Within r2SCAN, the La6Ir2O(001) surface [P21/c, No. 14] (outermost layer O, subsurface 2 La) is found to have a workfunction of 2.51 eV.
Within r2SCAN+rVV10, the Ag2In2SeS3(20-1) surface [C2, No. 5] (outermost layer S, subsurface In, from the bulk band edges) is found to have a conduction band minimum below the vacuum level of 5.20 eV.